1. H-covered Si(001)-2×1, reaction Si3H8(g) + H* → SiH3* + Si2H6(g) (exchange with a surface group; the molecule's Si atom gives one of its own H atoms to the leaving group, and takes the surface's) at a surface Ge atom next to Si, 2.36 nm² cell: HSE06-D3(BJ)//r2SCAN+rVV10 (remark: not checked against measurements) activation barrier (from the adsorbed state) 1.75 eV, transition-state energy (relative to the separated reactants) 1.12 eV, reverse barrier (from the adsorbed products) 2.04 eV, overall barrier (largest rise from any state to a later one, desorption included) 1.75 eV
2. clean silicon (001) 2×1 surface with one phosphorus atom just beneath the site, reaction BH3(g) → BH2* + H* (dissociative adsorption) at the two atoms of one dimer (bare Si and bare Si), slab model with a 2.36 nm² lateral cell: HSE06-D3(BJ)//r2SCAN+rVV10 (remark: r2SCAN+rVV10 missed its lab check on barriers; a higher saddle may lie on the way; its electronic state is in doubt; the saddle covers only a later part of the step) activation barrier (from the start of the path) 0.05 eV, transition-state energy (relative to the separated reactants) -2.12 eV, reverse barrier 0.05 eV
3. otherwise H-covered Ge(001)-2×1, reaction SiH2I2(g) → SiH2I* + I* (dissociative adsorption) at the two atoms of one dimer (bare Ge and bare Ge), 2.56 nm² cell: RPBE//r2SCAN+rVV10 (remark: r2SCAN+rVV10 missed its lab check on barriers) activation barrier (from the adsorbed state) -0.06 eV, transition-state energy (relative to the separated reactants) 0.15 eV, reverse barrier 1.26 eV, overall barrier (largest rise from any state to a later one) 0.20 eV
4. clean Si(001)-2×1, reaction Si3H8(g) → Si3H7* + H* (dissociative adsorption) at neighbouring atoms of two dimers in one row (bare Si and bare Si), 2.36 nm² cell: HSE06-D3(BJ)//r2SCAN+rVV10 (remark: r2SCAN+rVV10 missed its lab check on barriers) activation barrier (from the adsorbed state) 0.32 eV, transition-state energy (relative to the separated reactants) -0.72 eV, overall barrier (largest rise from any state to a later one) 0.32 eV
5. amorphous TiO₂ with 4.1 OH/nm², reaction O-H* + HfCpCl3 → O-Hf(C5H5)Cl2* + HCl (HfCpCl3 = trichloro(cyclopentadienyl)hafnium), 1.46 nm² of surface per supercell: rev-vdW-DF2//r2SCAN+rVV10 (remark: r2SCAN+rVV10 missed its lab check on barriers; one patch of a glass that a learned potential made) activation barrier (from the adsorbed state) 0.57 eV, transition-state energy (relative to the separated reactants) -0.88 eV
6. fluorinated bixbyite In₂O₃(111) with 3.4 F/nm², ligand transfer F* + Si(CH3)4 → CH3* + SiF(CH3)3, which hands CH3 to a top In atom (originally bonded to 3 O and 3 F), periodic surface cell, 1.78 nm² in area: ωB97M-V//r2SCAN+rVV10 (remark: r2SCAN+rVV10 missed its lab check on barriers) activation barrier (from the adsorbed state) 1.59 eV, transition-state energy (relative to the separated reactants) 1.19 eV, reverse barrier (from the adsorbed products) 1.56 eV, overall barrier (largest rise from any state to a later one, desorption included) 1.59 eV
7. uncovered monoclinic HfO₂ (001), etch step CH3F(g) → CH3 (on 1 O) + F (on 2 Hf) (CH3F breaking its C-F bond), periodic surface cell, 1.06 nm² in area: RPBE//r2SCAN+rVV10 (remark: not checked against measurements; the surface is metastable, as it has a lower form) activation barrier (from the adsorbed state) 1.31 eV, transition-state energy (relative to the separated reactants) 1.20 eV, reverse barrier 2.82 eV
8. bare TiN(100) surface, reaction MoCl5 → MoCl4* + Cl* (dissociative adsorption), slab model with a 1.16 nm² lateral cell: r2SCAN+rVV10 (remark: this method missed its lab check on barriers; its electronic state is in doubt) activation barrier (from the adsorbed state) 0.94 eV, transition-state energy (relative to the separated reactants) -5.63 eV, reverse barrier 1.16 eV